First-principles data

| Crystal | Theory | Remark | Height of the K atom above the sheet's outer atomic plane (charge 0) [Å] | Bader charge of the K atom (charge 0) [e] | Net spin moment (charge -1) [μB] | Distance from the K atom to its nearest neighbour, Se (charge -1) [Å] | Height of the K atom above the sheet's outer atomic plane (charge -1) [Å] | Bader charge of the K atom (charge -1) [e] |
|---|---|---|---|---|---|---|---|---|
| an adatom of K on free-standing monolayer PdSe2 (pentagonal) | hybrid DFT (HSE06) | such sites, shapes and spins missed their lab check | 1.88 | 0.87 | 0.0 | 3.09 | 1.63 | 0.84 |